Simulation summary

We ran r²SCAN on Br5 In1 Rb2 [P4/mmm] and found that its elastic stiffness constant C44 is 0.35 GPa and its polycrystalline Poisson's ratio ν (Hill average) is 0.378.
We ran EAM (force field) on FeCoPd4 [P4/mmm] and found that its elastic stiffness constant C44 is 86.58 GPa, its polycrystalline Poisson's ratio ν (Hill average) is 0.361, its longitudinal wave velocity of the polycrystalline aggregate is 4.968 km s⁻¹, its aggregate shear-wave velocity V_S is 2.316 km s⁻¹ and its Θ_D (elastic) is 324.2 K.
We ran SevenNet-0 (machine-learned potential) on Ga3 Ni1 Sn2 Y3 [P6̄2m] and found that its elastic stiffness constant C44 is 29.01 GPa, its polycrystalline Poisson's ratio ν (Hill average) is 0.388, its longitudinal wave velocity of the polycrystalline aggregate is 3.543 km s⁻¹, its aggregate shear-wave velocity V_S is 1.518 km s⁻¹ and its Θ_D (elastic) is 183.5 K.
When CrRh8 [I4/mmm] is calculated with PET-OMat-S (machine-learned potential), the elastic stiffness constant C44 is 183.8 GPa, the polycrystalline Poisson's ratio ν (Hill average) is 0.240, the longitudinal wave velocity of the polycrystalline aggregate is 6.008 km s⁻¹, the aggregate shear-wave velocity V_S is 3.513 km s⁻¹ and the Θ_D (elastic) is 483.9 K.
We ran GGA-PBEsol on As1 Cd1 Cs1 [P4/nmm] and found that its elastic stiffness constant C44 is 9.97 GPa, its polycrystalline Poisson's ratio ν (Hill average) is 0.230, its longitudinal wave velocity of the polycrystalline aggregate is 2.642 km s⁻¹, its aggregate shear-wave velocity V_S is 1.564 km s⁻¹ and its Θ_D (elastic) is 164.8 K.
We ran PET-OMAD-S (machine-learned potential) on TaW6 [I4/mmm] and found that its elastic stiffness constant C44 is 114.6 GPa, its polycrystalline Poisson's ratio ν (Hill average) is 0.324, its longitudinal wave velocity of the polycrystalline aggregate is 4.696 km s⁻¹, its aggregate shear-wave velocity V_S is 2.396 km s⁻¹ and its Θ_D (elastic) is 317.6 K.
We ran SevenNet-0 (machine-learned potential) on Ag2 Au4 La1 [I4/mmm] and found that its elastic stiffness constant C44 is 15.39 GPa and its polycrystalline Poisson's ratio ν (Hill average) is 0.410.
We ran PET-OMat-S (machine-learned potential) on Y3Ru2Zn [P4/mmm] and found that its elastic stiffness constant C44 is 28.32 GPa, its polycrystalline Poisson's ratio ν (Hill average) is 0.330, its longitudinal wave velocity of the polycrystalline aggregate is 4.189 km s⁻¹, its aggregate shear-wave velocity V_S is 2.110 km s⁻¹ and its Θ_D (elastic) is 255.5 K.
We ran MACE-MPA-0 (machine-learned potential) on CaIr2SiGe [P4/nmm] and found that its elastic stiffness constant C44 is 42.25 GPa, its polycrystalline Poisson's ratio ν (Hill average) is 0.364, its longitudinal wave velocity of the polycrystalline aggregate is 4.484 km s⁻¹, its aggregate shear-wave velocity V_S is 2.075 km s⁻¹ and its Θ_D (elastic) is 267.4 K.
We ran rev-vdW-DF2 on Br1 H4 Sb1 [P4/nmm] and found that its elastic stiffness constant C44 is 12.35 GPa and its polycrystalline Poisson's ratio ν (Hill average) is 0.281.
When TiAg8 [I4/mmm] is calculated with EAM (force field), the elastic stiffness constant C44 is 47.31 GPa, the maximum zone-centre phonon frequency ω_max of the modelled cell is 208.4 1/cm, the polycrystalline Poisson's ratio ν (Hill average) is 0.356, the longitudinal wave velocity of the polycrystalline aggregate is 3.714 km s⁻¹, the aggregate shear-wave velocity V_S is 1.756 km s⁻¹ and the Θ_D (elastic) is 227.8 K.
When La1 P2 Pd1 Rh1 [P4/nmm] is calculated with PET-OMAD-S (machine-learned potential), the elastic stiffness constant C44 is 59.63 GPa, the polycrystalline Poisson's ratio ν (Hill average) is 0.337, the longitudinal wave velocity of the polycrystalline aggregate is 5.140 km s⁻¹, the aggregate shear-wave velocity V_S is 2.551 km s⁻¹ and the Θ_D (elastic) is 331.3 K.
We ran PET-MAD-S 1.6 (machine-learned potential) on Au3 Ca2 Sr1 [P4/mmm] and found that its elastic stiffness constant C44 is 22.54 GPa, its polycrystalline Poisson's ratio ν (Hill average) is 0.303, its longitudinal wave velocity of the polycrystalline aggregate is 3.055 km s⁻¹, its aggregate shear-wave velocity V_S is 1.624 km s⁻¹ and its Θ_D (elastic) is 185.1 K.
When Au2 Cu1 Sn1 [R3m] is calculated with PET-MAD-S 1.6 (machine-learned potential), the elastic stiffness constant C44 is 9.13 GPa and the polycrystalline Poisson's ratio ν (Hill average) is 0.444.
When MgSc2MnO6 [R-3] is calculated with CHGNet 0.3.0 (machine-learned potential), the elastic stiffness constant C44 is 49.28 GPa, the polycrystalline Poisson's ratio ν (Hill average) is 0.287, the longitudinal wave velocity of the polycrystalline aggregate is 6.988 km s⁻¹, the aggregate shear-wave velocity V_S is 3.820 km s⁻¹ and the Θ_D (elastic) is 569.7 K.
When Hg3 Te5 Zn2 [I4̄m2] is calculated with MACE-MPA-0 (machine-learned potential), the elastic stiffness constant C44 is 22.15 GPa, the polycrystalline Poisson's ratio ν (Hill average) is 0.316, the longitudinal wave velocity of the polycrystalline aggregate is 2.966 km s⁻¹, the aggregate shear-wave velocity V_S is 1.538 km s⁻¹ and the Θ_D (elastic) is 158.2 K.
We ran PET-OMat-S (machine-learned potential) on Hf1 N6 Zr5 [P6̄2m] and found that its elastic stiffness constant C44 is 104.7 GPa, its maximum zone-centre phonon frequency ω_max of the modelled cell is 636.5 1/cm, its excess enthalpy over a mechanical mixture of P6̄2m ZrN and P6̄2m HfN is 16.21 meV atom⁻¹, its polycrystalline Poisson's ratio ν (Hill average) is 0.285, its longitudinal wave velocity of the polycrystalline aggregate is 6.803 km s⁻¹ and its aggregate shear-wave velocity V_S is 3.733 km s⁻¹.
When CsRb2K2LiBi2 [R-3m] is calculated with GGA-PBEsol, the elastic stiffness constant C44 is 2.26 GPa, the maximum zone-centre phonon frequency ω_max of the modelled cell is 424.2 1/cm, the excess enthalpy over a mechanical mixture of R3̄m Rb₃K₂LiBi₂ and R3̄m Cs₃K₂LiBi₂ is -2.887 meV atom⁻¹ and the polycrystalline Poisson's ratio ν (Hill average) is 0.301.
We ran MACE-MPA-0 (machine-learned potential) on NiCu2Al [I-4m2] and found that its elastic stiffness constant C44 is 106.9 GPa, its polycrystalline Poisson's ratio ν (Hill average) is 0.323, its longitudinal wave velocity of the polycrystalline aggregate is 5.504 km s⁻¹, its aggregate shear-wave velocity V_S is 2.812 km s⁻¹ and its Θ_D (elastic) is 409.9 K.
When Ir3PtAl4 [P4/mmm] is calculated with PET-MAD-S 1.6 (machine-learned potential), the elastic stiffness constant C44 is 116.2 GPa, the polycrystalline Poisson's ratio ν (Hill average) is 0.333, the longitudinal wave velocity of the polycrystalline aggregate is 4.647 km s⁻¹, the aggregate shear-wave velocity V_S is 2.324 km s⁻¹ and the Θ_D (elastic) is 323.9 K.
We ran EAM (force field) on Al1 Co1 Ta4 [P4/mcc] and found that its elastic stiffness constant C44 is 54.58 GPa, its polycrystalline Poisson's ratio ν (Hill average) is 0.360, its longitudinal wave velocity of the polycrystalline aggregate is 4.008 km s⁻¹, its aggregate shear-wave velocity V_S is 1.872 km s⁻¹ and its Θ_D (elastic) is 245.3 K.
When Ba2 Cu1 O7 Si2 [P4̄2₁m] is calculated with MACE-MPA-0 (machine-learned potential), the elastic stiffness constant C44 is 31.85 GPa, the polycrystalline Poisson's ratio ν (Hill average) is 0.300, the longitudinal wave velocity of the polycrystalline aggregate is 5.328 km s⁻¹, the aggregate shear-wave velocity V_S is 2.847 km s⁻¹ and the Θ_D (elastic) is 376.9 K.
We ran GGA-PBEsol on Ca1 N2 Sn1 [R3̄m] and found that its elastic stiffness constant C44 is 89.32 GPa, its polycrystalline Poisson's ratio ν (Hill average) is 0.236, its longitudinal wave velocity of the polycrystalline aggregate is 6.888 km s⁻¹, its aggregate shear-wave velocity V_S is 4.046 km s⁻¹ and its Θ_D (elastic) is 568.0 K.
When Sc6 Si1 Sn2 [P6̄2m] is calculated with PET-OMAD-S (machine-learned potential), the elastic stiffness constant C44 is 55.71 GPa, the polycrystalline Poisson's ratio ν (Hill average) is 0.285, the longitudinal wave velocity of the polycrystalline aggregate is 5.182 km s⁻¹, the aggregate shear-wave velocity V_S is 2.843 km s⁻¹ and the Θ_D (elastic) is 338.1 K.